Simulation summary

Within GAM, tetragonal TiCo$_{4}$Cu$_{3}$ [I4/mmm, tetragonal] (at p = 9 GPa) (remark: doubtful) is found to have a mean density of states in a window of roughly ±0.2 eV centred on E$_{F}$ of 1.152 states/eV per atom, a spin polarization around the Fermi energy of -72.46 % and a max. atomic spin moment m$_{s}$ of 1.591 μB.
BaLa2FeS5 [I4/mcm] (no spin) was studied in PBEsol, where its average volume per atom equals 22 A^3/atom.
Within SevenNet-0 (machine-learned potential), monoclinic MnCoNiAu$_{6}$ [Cm, monoclinic] is found to have an incompressibility of 127 GPa.
monoclinic TiV$_{2}$NbO$_{8}$ [P2/m, monoclinic] (at p = 2.5 GPa) was studied in LDA, where its average volume per atom equals 10 A^3/atom.
tetragonal GeS$_{2}$ [P4$_{2}$/nmc, tetragonal] (at p = 3 GPa) was studied in r2SCAN, where its average electron effective mass equals 0.24 mₑ.
orthorhombic Hf$_{2}$MgSi$_{2}$ [Immm, orthorhombic] was studied in PBEsol, where its enthalpy of formation equals -0.6 eV/atom.
Within PBEsol, orthorhombic In$_{5}$GaAs$_{3}$Sb$_{3}$ [Pmm2, orthorhombic] (-0.75% isotropic strain within the (100) plane) is found to have a calculated VBM–CBM gap of 0.0 eV.
Within LDA, monoclinic RbLiTeBr$_{4}$Cl$_{2}$ [C2, monoclinic] is found to have an average electron effective mass of 1.21 mₑ.
Within r2SCAN, trigonal Li$_{2}$SnF$_{6}$ [P$\bar{3}$1m, trigonal] is found to have an enthalpy of formation of -3.0 eV/atom.
Within AM05+SOC, orthorhombic LiMnN [Pmn2$_{1}$, orthorhombic] is found to have a net magnetic moment μ of 0.3 μ_B/atom.
tetragonal HfZrTi$_{2}$Mn$_{2}$Ru$_{2}$ [P$\bar{4}$m2, tetragonal] was studied in WC (remark: doubtful), where its spin polarization around the Fermi energy equals -27.89 %.
Within PET-OMAD-S (machine-learned potential), orthorhombic HfNiGe$_{2}$ [Pmn2$_{1}$, orthorhombic] is found to have an average volume per atom of 16 A^3/atom.
Within HSE06, trigonal Si$_{9}$C$_{7}$ [P3m1, trigonal] (at p = 4 GPa) is found to have a mean density of states in a window of roughly ±0.4 eV centred on E$_{F}$ of 0.151 states/eV per atom.
Within r2SCAN, SnGaF5 [Immm] is found to have an average volume per atom of 16 A^3/atom.
monoclinic Lu$_{2}$NbVO$_{8}$ [C2, monoclinic] (at p = 4.5 GPa) was studied in r2SCAN, where its lowest photon energy hν with α ≥ 10 μm⁻¹ equals 3.415 eV, its R at 589 nm equals 17.61 %, its index of refraction at 589 nm equals 2.446, its optical constant k at λ = 589 nm equals 0.000, its index of refraction at 193 nm equals 2.305 and its optical constant k at λ = 193 nm equals 1.088.
orthorhombic LaCuZn$_{2}$Si [Imm2, orthorhombic] (lattice fixed to that of LaAuZn$_{2}$Si) was studied in r2SCAN, where its mean density of states in a window of roughly ±0.2 eV centred on E$_{F}$ equals 0.368 states/eV per atom.
Within rSCAN, orthorhombic CrAs$_{2}$ [Pnnm, orthorhombic] (remark: not the ground state; doubtful: it includes the strain energy of another functional's geometry) is found to have an enthalpy of formation of -0.2 eV/atom.
tetragonal RhAg$_{6}$ [I4/mmm, tetragonal] was studied in PBEsol, where its net magnetic moment μ equals 0.1 μ_B/atom.
Within PBEsol, trigonal HfGeSi$_{2}$O$_{8}$ [P3, trigonal] (-1.6% isotropic strain within the (0001) plane) is found to have an average volume per atom of 18 A^3/atom.
Within r²SCAN+rVV10, C14H12N2O4 [P-1] (-0.8% biaxial strain in the (001) plane) (remark: doubtful: the cell may not be fully relaxed) is found to have an average electron effective mass of 3.10 mₑ.
Within PBEsol, monoclinic Nb$_{3}$VPt$_{4}$Si$_{4}$ [Pm, monoclinic] is found to have a mean density of states in a window of roughly ±0.4 eV centred on E$_{F}$ of 0.645 states/eV per atom, a spin polarization around the Fermi energy of 7.35 % and a max. atomic spin moment m$_{s}$ of 0.763 μB.
hexagonal PtCuAl$_{6}$ [P$\bar{6}$m2, hexagonal] was studied in PBEsol, where its average volume per atom equals 16 A^3/atom.
Within HSE06, hexagonal ScInS$_{2}$ [P6$_{3}$/mmc, hexagonal] (+1% biaxial strain in (10$\bar{1}$0), no Poisson relaxation) is found to have a calculated VBM–CBM gap of 1.0 eV.
Within PBEsol, monoclinic ZrMnO$_{4}$ [P2$_{1}$/c, monoclinic] (at p = 6 GPa) (remark: doubtful) is found to have an average electron effective mass of 0.67 mₑ.